At the EV93 level, TaPtAl (space group F-43m) shows a hole effective mass (harmonic mean over directions) of 0.252 m_e.